Heusler SnRu$_2$Mn by r²SCAN+rVV10 (remark: not the ground state) => average volume per atom 14.8 Å3/atom
Sc$_2$Te [No. 12] by PBEsol => average volume per atom 25.4 Å3/atom
SnHgCu$_2$S$_4$ [No. 121] by MACE-MPA-0 (machine-learned potential) => average volume per atom 22.0 Å3/atom
ordered Zr$_{0.25}$Ti$_{0.75}$N [No. 139] by r²SCAN+rVV10 => average volume per atom 10.2 Å3/atom